DFT results

We ran r2SCAN on D019 Fe3Sn (P63/mmc) and found that its density is 8.39 g/cm³, its energy above competing phases is 68 meV/atom, its cohesive energy is 4.23 eV/atom and its states at Fermi level is 0.55 per eV per atom.

We ran r2SCAN+rVV10 on rhombohedral Cs2Pd2Sb (No. 166) and found that its density is 4.81 g/cm³, its energy above competing phases is 65 meV/atom, its cohesive energy is 3.02 eV/atom and its states at Fermi level is 0.75 per eV per atom.

We ran r2SCAN+rVV10 on olivine-type Mg2SiSe4 and found that its density is 4.03 g/cm³, its energy above competing phases is -26 meV/atom and its cohesive energy is 3.84 eV/atom.

When Ti3AlO (Pm-3m) is calculated with r2SCAN, the density is 4.47 g/cm³, the energy above competing phases is 85 meV/atom, the cohesive energy is 5.40 eV/atom and the states at Fermi level is 0.99 per eV per atom.

We ran r2SCAN on orthorhombic Mg5ZrPd6 (No. 71) and found that its density is 7.21 g/cm³, its energy above competing phases is 2 meV/atom, its cohesive energy is 3.95 eV/atom and its states at Fermi level is 0.43 per eV per atom.

We ran PBE0 on triclinic Zn7Ta8VO28 (No. 1) and found that its density is 7.22 g/cm³ and its energy above competing phases is 20 meV/atom.

We ran r2SCAN on monoclinic TlBSe3 (No. 9) and found that its density is 5.97 g/cm³, its energy above competing phases is 5 meV/atom and its cohesive energy is 3.47 eV/atom.

We ran r2SCAN+rVV10 on Fe3CoGa (R-3m) and found that its density is 8.42 g/cm³, its energy above competing phases is 57 meV/atom, its cohesive energy is 4.68 eV/atom and its states at Fermi level is 0.65 per eV per atom.

When tetragonal Sc8OsV7O32 (No. 82) is calculated with r2SCAN, the density is 4.69 g/cm³ and the cohesive energy is 6.38 eV/atom.

When monoclinic LaCO (No. 12) is calculated with r2SCAN, the density is 5.34 g/cm³, the energy above competing phases is 34 meV/atom and the cohesive energy is 6.92 eV/atom.

We ran r2SCAN+rVV10 on CuAu-ordered Ga2AsP and found that its density is 4.79 g/cm³, its energy above competing phases is 8 meV/atom and its cohesive energy is 3.64 eV/atom.

When tetragonal Ti2NbMo2 (No. 139) is calculated with r2SCAN, the density is 7.64 g/cm³, the energy above competing phases is 42 meV/atom, the cohesive energy is 5.46 eV/atom and the states at Fermi level is 0.90 per eV per atom.

When orthorhombic ScHfGaGe3 (No. 38) is calculated with r2SCAN, the density is 7.89 g/cm³, the energy above competing phases is 25 meV/atom, the cohesive energy is 4.68 eV/atom and the states at Fermi level is 0.37 per eV per atom.

We ran r2SCAN on Mg2GaSbN4 (Pc) and found that its density is 4.77 g/cm³, its energy above competing phases is -15 meV/atom and its cohesive energy is 4.07 eV/atom.

When trigonal NaBa7Ta16O48 (No. 162) is calculated with r2SCANh, the density is 6.93 g/cm³ and the energy above competing phases is 54 meV/atom.

We ran r2SCANh on triclinic Sr16PbY7Bi8O48 (No. 2) and found that its density is 6.57 g/cm³ and its energy above competing phases is 8 meV/atom.